the gas-phase dissociative electron attachment e⁻ + MoOCl(OiPr) → MoOCl + OiPr⁻
functional: CCSD(T)//ωB97X-D3(BJ)
remark: not checked against measurements; some of this molecule's thresholds have a large triples correction
thermochemical onset at 0 K: 2.47 eV

the gas-phase dissociative ionization e⁻ + MgCp2(NH3) → MgCp(NH3) + Cp⁺ + 2 e⁻
functional: PBE0-D3(BJ)//ωB97X-D3(BJ)
remark: not checked against measurements
thermochemical onset at 0 K: 11.49 eV

the gas-phase dissociative ionization e⁻ + IrCp(CO)(thf) → IrCp(CO)⁺ + THF + 2 e⁻, thf: tetrahydrofuran
functional: PBE0-D3(BJ)//ωB97X-D3(BJ)
remark: not checked against measurements
thermochemical onset at 0 K: 8.02 eV

gas-phase dissociative electron attachment e⁻ + Se(NEtMe)2 → Se(NEtMe) + NEtMe⁻
functional: ωB97M-V//ωB97X-D3(BJ)
remark: not checked against measurements
thermochemical onset at 0 K: 1.18 eV

gas-phase dissociative electron attachment e⁻ + SiPhCl3 → SiPhCl2⁻ + Cl
functional: CCSD(T)//ωB97X-D3(BJ)
remark: not checked against measurements
thermochemical onset at 0 K: 2.35 eV

gas-phase ion-pair formation e⁻ + Mg(OH)(Me-amd) → Mg(Me-amd)⁺ + OH⁻ + e⁻, Me-amd: N,N'-dimethylacetamidinato
functional: ωB97M-V//ωB97X-D3(BJ)
remark: not checked against measurements
thermochemical onset at 0 K: 8.93 eV

gas-phase ion-pair formation e⁻ + Zn(Me-amd) → Zn⁺ + Me-amd⁻ + e⁻, Me-amd: N,N'-dimethylacetamidinato
functional: CCSD(T)//ωB97X-D3(BJ)
remark: not checked against measurements
thermochemical onset at 0 K: 9.03 eV

gas-phase dissociative ionization e⁻ + LaH(OEt)2 → LaH(OEt) + OEt⁺ (rearranged) + 2 e⁻
functional: ωB97M-V//ωB97X-D3(BJ)
remark: not checked against measurements
thermochemical onset at 0 K: 11.09 eV